When a C atom (bonded to O and Co; one of 2 alike) of intact adsorbed CoCp(CO)2 on hydroxylated monoclinic ZrO2(-111), with 4.5 bridging OH per nm² (coverage 0.75 per nm²) is calculated with r2SCAN+rVV10, the r(C-O) is 1.15 Å, the r(C-Co) is 1.71 Å and the height along the surface normal, measured from the adsorbate-free slab's topmost heavy atom is 1.6 Å. We ran RPBE at r2SCAN's lattice on the C–Zr complex (C_O–Zr_Al) in corundum (Al2O3) (charge state +1, C1 symmetry) and found that its C–O bond length at the defect (80-site supercell, single k-point) is 1.698 Å. When a C atom (bonded to O and Co, and to Ru of the surface; one of 2 alike) of intact adsorbed dicobalt hexacarbonyl tert-butylacetylene on pristine RuAl(110) (surface concentration Γ = 1.00 nm⁻²) is calculated with r2SCAN+rVV10 (remark: partly dissociated, with a bond stretched by over 18%; at best metastable, as a reacted form is lower), the r(C-O) is 1.20 Å, the r(C-Co) is 1.90 Å, the C–Ru bond length to the surface is 1.98 Å and the height along the surface normal, measured from the adsorbate-free slab's topmost heavy atom is 1.8 Å.